## monoclinic zirconium(IV) oxide, Ru at the Zr position, charge +2, spin 1, about C1 symmetry, nucleus: Ru with 7 O at 1.84 to 2.15 Å, part of the defect and with the most spin
DD-PBE0 on HSE06 geometries results
remark: not checked against measurements; the ground state is unsure
quadrupolar coupling constant of ruthenium-101: 110 MHz